Simulation summary

When P on the N site in Si2ON2 (Cmc21) is calculated with hybrid DFT (HSE06) (remark: this charge state isn't settled), the distance from the P atom to its nearest neighbour, Si (charge -4) is 2.13 Å and the displacement of the P atom from the lattice site (charge -4) is 2.37 Å.